adsorbate-free W(110), surface W atom (bonded to 10 W, and to N of the adsorbate; 0.1 Å above the adsorbate-free surface's top heavy atom; one of 4 alike) beside the adsorbed product of the step Ti(NMe2)3* → Ti(NMe2)2* + NMe2* (earlier: Ti(NMe2)4 dissociates at its bond to NMe2), coverage 0.88 × 10¹⁴ cm⁻² by r²SCAN ΔSCF on r²SCAN+rVV10 geometries (remark: its lab check passed, but had no case like this; the product may have lower forms) -> core-level W 4f7/2 binding energy (from the Fermi level, calibrated to one measured line) 31.22 eV, core-level W 4f7/2 binding-energy shift (relative to the substrate's own line) -0.17 eV, initial-state part of the W 4f7/2 shift (relative to the substrate's own line) -0.03 eV, final-state (screening) part of the W 4f7/2 shift (relative to the substrate's own line) -0.14 eV